DFT results

With PBEsol on HSE06 geometries, we obtain for substitutional Mn on the Y site in cubic Y2O3 (charge +1, spin 3/2, on the Y site with 6 O at a mean 2.28 Å, about S6 symmetry, nucleus: Y with 6 O at 2.24 to 2.37 Å, 3.44 Å from the atom with the most spin, mean of 6 alike) (remark: hardly checked against measurements for such a metal; the isotropic part lacks core polarization) an isotropic ⁸⁹Y hyperfine coupling a of -2.67 MHz and an axial ⁸⁹Y hyperfine coupling b (A∥ = a + 2b) of -0.31 MHz.